First-principles data

AuMg intermetallic, (110) film, ~9 Å thick by PBE+D3(BJ) => electron work function 4.07 eV